Compound  Symmetry  System  Method  Calculated bandgap energy [eV]
Rh2Au3Zn4(0001) surface  P-3m1  8.2 Å slab  PBEsol+DMFT  0.0
AgCuGa4(101) surface  P4/mmm  13.7 Å slab  EV93  0.0